First-principles data

When Si dangling bond with two Si and one O back bonds near the Si(001)/HfSiO4 interface (0.7 Å into the Si from interface 1, the upper (001) face of Si against HfSiO4, total charge +1, reaction: Si-H → bare Si + H in a nearby bond) is calculated with hybrid DFT (HSE06) (remark: one path at one site in one model; this method missed its lab check), the relative energy of the transition state, referenced to the neutral passivated site and a Si VBM hole is 2.41 eV and the final-state energy vs. neutral passivated site plus a hole at EV of Si is 1.62 eV.